Crystal  Symmetry  Theory  Remark  Result
Ta3NbW4  #123  DFT (PBEsol)  -  elastic constant C33 393.6 GPa; elastic constant C44 71.60 GPa; Poisson's ratio (Hill average) 0.359; longitudinal speed of sound in a polycrystal 4.617 km/s; transverse speed of sound in a polycrystal 2.163 km/s; elastic Debye temperature 284.8 K
NaCu4P3  #166  DFT (PBEsol)  -  elastic constant C33 98.71 GPa; elastic constant C44 26.27 GPa; Poisson's ratio (Hill average) 0.323; longitudinal speed of sound in a polycrystal 4.734 km/s; transverse speed of sound in a polycrystal 2.421 km/s; elastic Debye temperature 322.9 K
Mo3Se4Te2  P-3m1  rVV10  -  elastic constant C33 44.93 GPa; elastic constant C44 2.71 GPa; Poisson's ratio (Hill average) 0.320
Sc6InYN8  R3m  DFT (PBEsol)  -  elastic constant C33 404.7 GPa; elastic constant C44 129.4 GPa; Poisson's ratio (Hill average) 0.217; longitudinal speed of sound in a polycrystal 8.670 km/s; transverse speed of sound in a polycrystal 5.214 km/s; elastic Debye temperature 756.2 K
RbKNaAs  #186  DFT (PBEsol)  -  elastic constant C33 21.97 GPa; elastic constant C44 9.17 GPa; Poisson's ratio (Hill average) 0.248; longitudinal speed of sound in a polycrystal 3.214 km/s; transverse speed of sound in a polycrystal 1.860 km/s; elastic Debye temperature 190.7 K
Si4GeSn3  #160  HSE06 hybrid DFT  -  elastic constant C33 142.7 GPa; elastic constant C44 37.17 GPa; Poisson's ratio (Hill average) 0.255; Vickers hardness (empirical estimate) 5.509 GPa; longitudinal speed of sound in a polycrystal 5.022 km/s; transverse speed of sound in a polycrystal 2.881 km/s
Ca2RuNiGe2  #115  HSE06 hybrid DFT  -  elastic constant C33 65.95 GPa; elastic constant C44 42.12 GPa; Poisson's ratio (Hill average) 0.230; longitudinal speed of sound in a polycrystal 4.828 km/s; transverse speed of sound in a polycrystal 2.859 km/s; elastic Debye temperature 349.5 K
Pt2S3Te  #156  BEEF-vdW  doubtful: it relaxed to a cell whose proportions differ from the given one's by over 8%  elastic constant C33 3.70 GPa; elastic constant C44 4.49 GPa; Poisson's ratio (Hill average) 0.215